Calculated properties

According to a hydrogen-like model (on r2SCAN+rVV10's band mass), interstitial H in MgHg2CdTe4 [I-42m] (remark: a hydrogen-like estimate) has a defect's donor level by HSE06, below the conduction-band bottom of 0.01 eV and a defect's deepest level by HSE06, from the nearer band edge of 0.01 eV.
At the r²SCAN level, W2AlC [P63/mmc] shows a shear modulus of 76 GPa and a Young's modulus of 202 GPa.
At the r2SCANh level, Ti15RuS32 [R-3m] (remark: the magnetic order is undecided) shows a net magnetic moment of 0.03 μB/atom.
At the r²SCAN level, LiY3Ga2 [P4/mmm] shows a shear modulus of 29 GPa and a Young's modulus of 73 GPa.
At the r2SCAN+rVV10 level, TaNiSi [Pnma] shows a volume of 13.2 Å³/atom.
According to the study of doping limits (r2SCAN+rVV10, against HSE06's band edges), BiScTe3 [R3m] has a n-type doping limit below the conduction-band bottom of 0.67 eV and a p-type doping limit above the valence-band top of -0.32 eV.
At the r2SCAN, with faces that a learned potential relaxed and DFT didn't level, Ba2Ni5Ge4 [C2/m] shows a formation energy of a 5 nm particle, from slabs that a learned potential relaxed and DFT didn't of -0.315 eV per atom.
According to r²SCAN, Bi2GeO5 [C2/m] has a calculated band gap of 3.17 eV. In the lab, Bi2GeO5 (orthorhombic, Cmc21) shows an optical gap of 3.35 eV (powder, nanostructure, from absorption edge near 370 nm, nanosheet microflowers, UV-vis diffuse reflectance).
At the HSE06 level, BaCa2(AsO4)2 [R-3] shows a calculated least direct gap of 6.14 eV.
At the r²SCAN level, chalcopyrite LiGaSe2 shows a density of 4.17 g/cm³, an energy above competing phases of -83 meV/atom and a cohesive energy of 3.43 eV/atom. In the lab, LiGaSe2 (Pna21) shows a density of 4.24 g/cm³ (single crystal, calculated from X-ray cell).
At the r²SCAN level, HoMgIn [P-62m] shows a density of 6.76 g/cm³, an energy above competing phases of -98 meV/atom and a states at Fermi level of 0.13 per eV per atom.
At the r2SCANh level, Ti7SnO16 [P1] shows a formation energy of -3.16 eV/atom.